Simulation summary

rhombohedral N$_{5}$Ti$_{2}$VZr$_{2}$ (space group R-3m), neutral vanadium vacancy defect (Va$_\text{V}$), supercell size: 40 atoms; r2SCAN meta-GGA; D(E) averaged from about 0.4 eV below to about 0.4 eV above E$_{F}$ 0.422 states/eV per atom
monoclinic Sc$_{3}$SeTe$_{2}$ (space group C2/m); r2SCAN meta-GGA; volume per atom 24.0 A^3/atom
orthorhombic Ge$_{3}$Pd$_{2}$ (space group Pnma), (001) facet, film 9.5 angstroms in thickness; r2SCAN+SOC; work function Φ 4.61 eV
pyrite-type PdN2 (space group Pa-3), Cr substituting for Pd, 1 in 16; M06-SX (remark: doubtful: the moment doesn't fit the electron count, so bands are partly filled on this k-mesh); computed gap between the highest occupied and lowest unoccupied levels 0.000 eV; net spin magnetisation per cell 3 μ_B; largest on-site spin moment 3.375 μ_B
B2 NiAl (space group Pm-3m); HSE06 hybrid DFT; D(E) averaged from about 0.4 eV below to about 0.4 eV above E$_{F}$ 0.288 states/eV per atom
Y2O2BrI (space group P4mm), Se substituting for Br, 1 in 4; rVV10 (remark: doubtful: differences from other cells or methods may come from unequal k-meshes, smearings or other settings); largest on-site spin moment 0.653 μ_B
NiAs-type titanium(II) selenide, (11-20) facet, film 6.7 angstroms in thickness; v2-sregTM; D(E) averaged from about 0.2 eV below to about 0.2 eV above E$_{F}$ 0.719 states/eV per atom
monoclinic Cl$_{6}$MgV$_{2}$ (space group C2/m); rVV10 (remark: not the ground state); bulk modulus K 28 GPa
triclinic AgAu$_{10}$Ir (space group P-1); DFT (PBEsol); volume per atom 16.7 A^3/atom
orthorhombic As$_{4}$Ga$_{4}$InP (space group Imm2), (010) facet, film 8.1 angstroms in thickness; MACE-MPA-0 (machine-learned potential); surface energy σ 0.54 J/m^2
HgPH3 (space group P21/m), sheet, 3 layers; r2SCAN+rVV10; ionization potential 4.86 eV
monoclinic SSeSn (space group P2/m), nanosheet, 2L; TASK; ionization potential 6.58 eV